DFT results

Q: What does rev-vdW-DF2 give for SiHN(C(CH3)(NCH3))(CH3) on Ru(10-11) (remark: some starts fell apart, so it may be short-lived)?
A: The shortest bond from adsorbate N to surface Ru is 2.11 Å, the shortest bond from adsorbate C to surface Ru is 2.12 Å, the shortest bond from adsorbate Si to surface Ru is 2.47 Å, the longest C-N bond length within the adsorbate is 1.48 Å, the C-C bond length within the adsorbate is 1.51 Å and the N-Si bond length within the adsorbate is 1.87 Å.